Computed values

1. Zr-substituted anatase TiO₂ (1 Zr on Ti sites per 8 formula units), (001)-oriented film under -2% biaxial strain, space group P1: r²SCAN+rVV10 (remark: not checked against measurements) Zr effective coordination number 5.9, max. Zr displacement from ideal site 0.00 Å, max. O displacement from ideal site 0.20 Å
2. ZrO₂ (P4₂/nmc), Re_Zr: r²SCAN QTAIM charge of the Re atom with the defect in the +3 charge state 3.14 e, QTAIM charge of the Re atom with the defect in the +2 charge state 2.86 e, QTAIM charge of the Re atom with the defect in the +1 charge state 2.57 e, QTAIM charge of the Re atom with the defect in the 0 charge state 2.21 e, QTAIM charge of the Re atom with the defect in the -1 charge state 1.78 e